{"compound": "Mg₂GeTe₄", "space_group": "No. 121", "system": "on the lattice of Mg2SiTe4", "method": "evGW0@PBEsol", "calculated Eg [eV]": 2.07}
{"compound": "BaNbS3", "space_group": "Pm-3m", "method": "HISS", "calculated Eg [eV]": 0.00}
{"compound": "CuSnSb", "space_group": "No. 216", "method": "vdW-DF-cx", "formation energy from the elements [eV atom⁻¹]": 0.12}
{"compound": "Ti₈MgPdZn₂", "space_group": "No. 139", "method": "r²SCAN", "formation energy from the elements [eV atom⁻¹]": -0.19}